DFT results

1. a-InZnO (In:Zn = 2:1), Zn atom (neighbours O at 1.97, 1.97, 1.98, 2.17 and 2.27 Å; nearest metal Zn at 2.99 Å; 2.39 Å from the defect) at interstitial H (charge 0; as H on metal; nearest metals Zn at 1.7 Å, Zn at 2.4 Å, In at 2.8 Å, In at 3.1 Å and Zn at 3.2 Å): LAK on r2SCAN geometries (remark: a learned potential made the glass; the structure isn't a minimum in HSE06; the isotropic part lacks core polarization; this form is never the stable one in HSE06) zinc-67 isotropic hyperfine constant -12.6 MHz, smallest-magnitude ⁶⁷Zn A-tensor principal component -11.6 MHz, ⁶⁷Zn hyperfine tensor eigenvalue of second-largest magnitude -12.9 MHz, principal ⁶⁷Zn HFCC (largest in magnitude) -13.2 MHz
2. dehydrated amorphous SiO₂ surface exposing strained silicon atoms and bearing 1.4 free OH groups per square nanometer, C atom (bonded to 3 H and N; one of 3 alike) of intact adsorbed NMe3, coverage 0.69 per nm²: r2SCAN ΔSCF on r2SCAN+rVV10 geometries (remark: not checked against measurements; one small patch, and a learned potential made the glass; the surface is metastable, as it has a lower form) core-level C 1s binding-energy shift (relative to C bonded to 3 H and N in gaseous NMe3) 1.10 eV, initial-state part of the C 1s shift (relative to C bonded to 3 H and N in gaseous NMe3) 1.90 eV, final-state (screening) part of the C 1s shift (relative to C bonded to 3 H and N in gaseous NMe3) -0.80 eV
3. gas-phase reaction GeMe3(NiPr2) → GeHMe3 + iPrN=CMe2: PBE0-D3(BJ) (remark: not checked against measurements) ΔH(298 K) of reaction 71.9 kJ/mol, reaction entropy at a temperature of 298 K and a pressure of 1 bar 192 J/(mol K)
4. NH on Ir(111) precovered with 0.25 ML O in fcc sites, (2×2) cell, coverage 0.98 per nm², intact: r2SCAN+rVV10 minimum N-Ir distance between adsorbate N and surface Ir 1.99 Å, largest N-H bond length change, adsorbed minus free molecule -0.022 Å
5. aqueous-phase ligand exchange equilibrium [Ru(NH₃)(H₂O)₅]³⁺ + NH₃ ⇄ [Ru(NH₃)₂(H₂O)₄]³⁺ + H₂O: PBE0-D3(BJ)/SMD//B3LYP-D4 with no outer waters (remark: the same calculation in ωB97M-V/SMD missed its lab check; the method's mean absolute error on like measurements is 8.8 log units) decadic logarithm of the complexation constant at 25 °C 12.5
6. cubic BN, H at the N position (H_N), charge +2, no free-carrier scattering: HSE06 (partly with r2SCAN force constants) + T-matrix and Boltzmann transport (remark: the same calculation in r2SCAN missed its lab check on dopants that give free carriers; the defect's scattering is probably a little low; from a small supercell, whose images affect the defect strongly; rough, as a distortion around the defect is nearly unstable) lattice thermal conductivity at 300 K for a defect concentration of 1 × 10¹⁷ cm⁻³ 902 W/mK, 300 K lattice thermal conductivity at a defect density of 1E18 cm-3 879 W/mK, phononic thermal conductivity at 300 K with 1 × 10¹⁹ defects per cubic centimetre 726 W/mK, κL at 300 K with 1 × 10²⁰ defects/cm³ 376 W/mK, κL at 300 K with 1 × 10²¹ defects/cm³ 132 W/mK
7. surface reaction SiHCl(a) → SiH(a) + Cl(a) on the Si termination of hexagonal MoSi₂(101̄1): rev-vdW-DF2 (remark: this method missed its lab check; the saddle has no imaginary mode on a rigid slab; the surface itself rearranges) ETS − EIS, with the adsorbed reactant as initial state 0.11 eV
8. otherwise Cl-covered Si(001)-2×1, reaction SnCl2(g) → SnCl2* (addition to dangling bonds; the Sn atom bridges the two sites) at the two atoms of one dimer (bare Si and bare Si), 2.36 nm² cell: r2SCAN+rVV10 change in the cell's outward dipole (with the products adsorbed, from the surface before the step) -0.21 e Å
9. a free-standing (110) film of 8 cation layers cut from polar orthorhombic (Pca21) Hf0.5Zr0.5O2, polar axis c, Hf and Zr in alternate planes, at -3% biaxial strain, bare: r2SCAN+rVV10 (remark: not checked against measurements; it may have no barrier to the lower form; only metastable) mean cation–anion bond length in cation layer 1 (numbered from the surface, average of the two faces) 2.054 Å, mean cation–anion bond length in cation layer 2 (numbered from the surface, average of the two faces) 2.108 Å, mean cation–anion bond length in cation layer 3 (numbered from the surface, average of the two faces) 2.114 Å, mean cation–anion bond length in cation layer 4 (numbered from the surface, average of the two faces) 2.115 Å
10. Ti(NMe2)4 adsorbed on a free monolayer of MoS2, with one top S in 16 missing, coverage 0.72 per nm², intact: HSE06-D3//r2SCAN+rVV10 (remark: not checked against measurements; the gap nearly closes, so it's sensitive to the cell and method) Ead (negative values indicate attraction to the surface) -1.08 eV
11. low-density a-InGaZnO₄ (ρ = 4.75 g/cm³), Ga atom (bonded to 4 O; 3.69 Å from the defect) at an O vacancy holding two H (charge 0; as two H on metals; the missing O was bonded to 2 In and 1 Zn; nearest metals In at 2.1 Å, In at 2.5 Å, Zn at 2.5 Å, Zn at 2.6 Å and Zn at 3.7 Å): LAK on r2SCAN geometries (remark: such values missed their lab check; a learned potential made the glass) ⁷¹Ga quadrupole coupling C_Q (eQV_zz/h) 10.0 MHz
12. ZrN (Fm3̄m, #225), zinc impurity atoms dissolved, rich limits set by the pure elements or spontaneous vacancies, ignoring other compounds: optB86b-vdW on r2SCAN geometries (remark: not checked against measurements) equilibrium Ea for interstitial diffusion from the ground-state site, Zr-rich 6.79 eV, equilibrium Ea for interstitial diffusion from the ground-state site, N-rich 9.17 eV